formula & system & method & remark & result \\
\hline
monoclinic ZrO2(-111), hydroxylated (4.5 bridging OH per nm²) & reaction O-H* + HfCp(OMe)3 → O-Hf(OMe)3* + CpH (HfCp(OMe)3 = (cyclopentadienyl)trimethoxohafnium), in-plane cell area 1.33 nm² & r2SCAN+rVV10 & - & length of the new Hf-O bond in the product 1.91 Å \\
hydroxylated (0001) surface of α-Al2O3 with a bridging OH density of 15.3 nm⁻² & reaction O-H* + Hf(NEtMe)4 → O-Hf(NEtMe)3* + HNEtMe (first ligand exchange), in-plane supercell area 1.37 nm² & r2SCAN+rVV10 & other bonds change too & length of the new Hf-O bond in the product 2.02 Å \\
hydroxylated (101) surface of α-cristobalite SiO2, 4.9 OH nm⁻², all single silanols & reaction O-Hf(NEtMe)3* + glycol → O-Hf(NEtMe)2(OCH2CH2OH)* + HNEtMe (co-reactant's ligand exchange; following O-H* + Hf(NEtMe)4 → O-Hf(NEtMe)3* + HNEtMe; the grafted Hf is bonded to one O and one OH of the surface), in-plane supercell area 1.63 nm² & r2SCAN+rVV10 & - & length of the new Hf-O bond in the product 1.96 Å \\
Mo native oxide, modeled as a-MoO3 with 4.1 OH/nm² & reaction O-H* + HfCpCl3 → O-Hf(C5H5)Cl2* + HCl (HfCpCl3 = trichloro(cyclopentadienyl)hafnium), in-plane cell area 1.46 nm² & r2SCAN+rVV10 & one patch of a glass that a learned potential made & length of the new Hf-O bond in the product 2.26 Å \\
OH-terminated amorphous HfO2 (6.7 OH nm⁻²) & reaction HfCl4 → HfCl3* + Cl*, in-plane cell area 1.19 nm² & r2SCAN+rVV10 & one patch of a glass that a learned potential made & length of the new Hf-O bond in the product 2.13 Å; length of the new Cl-Hf bond in the product 2.46 Å \\
Cu2O(100) with 5.6 bridging OH/nm² (model of native copper oxide) & reaction O-H* + HfI4 → O-HfI3* + HI, in-plane cell area 1.43 nm² & r2SCAN+rVV10 & - & length of the new Hf-O bond in the product 1.89 Å \\